Q: What does TASK give for a Si vacancy near the interface of HfO2/SiO2 on Si0.75Ge0.25(001) strained to Si (3.1 Å into the Si0.75Ge0.25 from interface 4, the lower (001) face of Si0.75Ge0.25 against SiO2, at a site bonded to 2 Ge + 2 Si) (remark: one site in one model; shallow levels aren't counted; a nearby site is lower; a lower state of another sort isn't counted)?
A: The charge state with minimum formation energy at the Si0.75Ge0.25 VBM is 0.00 e and the stable defect charge state at EF = EC of Si0.75Ge0.25 is -2 e.

Task: estimate the HSE06 hybrid DFT result for interstitial hydrogen near the SiO2-on-Si0.75Ge0.25(110) interface, Si0.75Ge0.25 strained to Si (0.2 Å deep in Si0.75Ge0.25 from interface 1, bonded to 1 Si in the +1 charge state and to 1 Si in the -1 state) (remark: one site in one model; shallow levels aren't counted; its rebonding leaves an atom further out short of a bond; its depth differs with its charge).
Answer: charge state with minimum formation energy at the Si0.75Ge0.25 VBM 1 e and stable defect charge state at EF = EC of Si0.75Ge0.25 -1 e